Q: What does r2SCAN+rVV10 give for a shorted FeCAP made of (111)-oriented Pca21 HfO2 and Ru(0001) electrodes (6 cation planes thick, hcp Ru strained to fit the film, abrupt single-domain model, polarization counted from cubic fluorite, with 1/2 F added for each outermost cation at its top interface, polarized toward the top interface, at the interface that the polarization points toward) (remark: not checked against measurements)?
A: The surface density of contacts between the film's Hf and the electrode's Ru is 24.5 per nm², the shortest Hf(film)–Ru(electrode) distance is 3.21 Å and the mean interfacial bond length between film Hf and electrode Ru is 3.58 Å.

Q: What does r2SCAN+rVV10 give for a shorted FeCAP made of (111)-oriented Pca21 Hf0.5Zr0.5O2 and Ru(0001) electrodes (6 cation planes thick, ordered alloy, hcp Ru strained to fit the film, abrupt single-domain model, polarization counted from cubic fluorite, with Sn in place of all the outermost cations at its top interface, polarized away from the top interface, at the interface that the polarization points toward) (remark: not checked against measurements; the film became distorted at an interface)?
A: The surface density of contacts between the film's Hf and the electrode's Ru is 13.3 per nm², the shortest Hf(film)–Ru(electrode) distance is 3.03 Å and the mean interfacial bond length between film Hf and electrode Ru is 3.33 Å.